{"compound": "CoAl (cobalt aluminide)", "space_group": "R3̄m, no. 166", "system": "(112̄0) surface, film thickness 8.0 Å", "method": "PBEsol", "specific surface energy [J/m2]": 2.07}
{"compound": "cubic BTO", "space_group": "Pm3̄m, no. 221", "method": "HSE06", "calculated Eg [eV]": 3.22, "experiment": "band gap 3.41 eV (thermal gap from high-temperature equilibrium conductivity (above 600 C), conductivity minimum vs PO2)"}